Heusler CuAuZn₂ [Fm3̄m], relaxed using the r2SCAN functional by r²SCAN with spin–orbit coupling + Boltzmann transport with a constant mean free path (remark: the same calculation in r2SCAN missed its lab check; the lattice has imaginary phonons at 295 K in one or more functionals) → ordinary weak-field Hall coefficient at 295 K (negative if electron-like) 0.500 ×10⁻¹⁰ m³/C
Sb–Bi pair (neutral atoms, isolated), lowest electronic state found, relative to the separated-atom limit by scalar-relativistic Hartree-Fock (remark: not checked against measurements) → interaction energy (0.4 Å apart) 9106.0 eV, interaction energy (0.45 Å apart) 6414.5 eV, interaction energy (0.5 Å apart) 4680.2 eV, interaction energy (0.6 Å apart) 2655.1 eV, interaction energy (0.7 Å apart) 1556.3 eV, interaction energy (0.8 Å apart) 952.2 eV
P6₃mc phase of GaN with 1.39% of its gallium atoms replaced by germanium (6.1×10²⁰ cm⁻³), neutral dopants in a periodic supercell, undoped r2SCAN lattice parameters, without SOC by DFT (r2SCAN) (remark: not checked against measurements) → Fermi level above the conduction band edge (undoped host with as many electrons in jellium) 0.970 eV
reaction Al(CH3CH(CH2)CH3)(iPr-amd)* → Al(CH3CH(CH2)CH3)* + iPr-amd* on Al-terminated θ-CuAl2(001), iPr-amd: N,N'-diisopropylacetamidinate by harmonic transition-state theory on rev-vdW-DF2 (remark: this method missed its lab check on barriers; the saddle has no imaginary mode on a rigid slab; DFT didn't follow the whole path) → log10 of the forward rate constant in s⁻¹ (200 °C) 2.0, log10 of the forward rate constant in s⁻¹ (300 °C) 4.0, log10 of the forward rate constant in s⁻¹ (400 °C) 5.4, log10 of the backward rate constant in s⁻¹ (300 °C, per site at unit coverages) 3.5